Computed values

* Cl_i in a-InGaZnO₄, where at charge -1 it settles as chloride, Cl forming 2.42 Å and 2.45 Å bonds to Zn, Fermi level at the bottom of the conduction band, ½Cl₂ as the reference state: r2SCAN (remark: a learned potential made the glass; not checked against measurements; one site in one model; includes a lasting rearrangement of the glass) defect formation energy E^f[X^q] for q = -1 -0.92 eV
* freestanding HfO₂ thin film with (111) orientation and 5 cation layers derived from the R3 bulk structure, 5.1 × 5.1 × 5.1 Å indexing cell, 4 H₂O adsorbed per 44 Å² cell on both top and bottom faces, faces labelled by as-cut polarization: r2SCAN+rVV10 (remark: not checked against measurements; the film left that phase as it relaxed, and what it became depends on the search) half the slab's total excess 2D stress along the 7.13 Å lattice vector (tensile positive) -2.12 N/m, excess stress per surface transverse to the 7.13 Å cell edge (positive values tensile) -1.24 N/m, per-face excess shear stress magnitude along the 7.13 Å cell vector 5.23 N/m
* clean GaAs(110), reaction SbH3(g) → SbH2* + H* (dissociative adsorption; SbH2 goes to the Ga atom and H to the As atom) at two bonded surface atoms (bare Ga and bare As), 1.35 nm² cell: transition-state theory on RPBE//r2SCAN+rVV10 (remark: r2SCAN+rVV10 missed its lab check on barriers) log10(rate/s⁻¹) per free site from the gas at 1 Torr, 400 °C -4.4, log10(rate/s⁻¹) per free site from the gas at 1 Torr, 550 °C -3.1, log10(rate/s⁻¹) per free site from the gas at 1 Torr, 700 °C -2.2
* titanium-doped Hf₀.₇₅Zr₀.₂₅O₂ in the polar Pca2_1 phase, Ti on 6.25% of cation sites, σ = 0, single SQS configuration, Hf₂₃Zr₇Ti₂O₆₄: LDA (remark: not checked against measurements) lattice parameter a 5.177 Å, cell length b 4.966 Å, c-axis lattice parameter 4.990 Å
* O interstitial near the m-ZrO₂(001)/a-SiO₂ interface, 2.4 Å into the monoclinic ZrO2 from interface 1, bonded to 1 O at charge +2, bonded to 1 Si + 1 Zr at charge -2: HSE06 (remark: one site in one model; a metastable level; includes a wider rearrangement of the stack; the defect moves or rebonds away from this site; not converged with the cell's size; its depth differs with its charge; this method missed its lab check; includes rebonding) offset ΔQ of the potential energy minima in the configuration coordinate diagram, +2/+1 25.1 amu^½ Å
* wurtzite AlN (P63mc), Sc on Al's site next to interstitial H, net spin 0 μB at charge +1 and 1 μB at charge 0, in a metastable form at charge 0: DD-r2SCAN (remark: one charge is never the lowest (negative U); such values missed their lab check) relaxation energy in charge state +1, from the equilibrium geometry of charge state 0 1.21 eV, Huang-Rhys parameter for charge state +1, from the relaxed geometry of charge state 0 21, effective phonon frequency ħΩ for charge state +1 in the +1/0 configuration coordinate diagram 53 meV, relaxation energy in charge state 0, from the equilibrium geometry of charge state +1 0.97 eV, Huang-Rhys parameter for charge state 0, from the relaxed geometry of charge state +1 17, effective phonon frequency ħΩ for charge state 0 in the +1/0 configuration coordinate diagram 51 meV
* elementary step ZrI₄(ads) + AlI₃(ads) → AlI₄(ads) + ZrI₃(ads) on Al-terminated D0_23 ZrAl₃(110): optB88-vdW//rev-vdW-DF2 (remark: this method puts whole depositions too far uphill) ΔE_rxn (species adsorbed separately) 1.27 eV
* Ti substituting for Al at the Σ9 (221)[1-10] symmetric tilt grain boundary in CsCl-type RuAl, 1.25 solute atoms per nm²: r2SCAN (remark: not checked against measurements; the solute's site lies off the boundary plane) lowest segregation energy relative to the same kind of site in bulk RuAl (negative if bound) 0.05 eV